formula	symmetry	theory	density of states within about 0.2 eV of the Fermi level [states/eV per atom]
ordered In0.75Ga0.25Sb	R-3m	DFT-PBEsol	0.597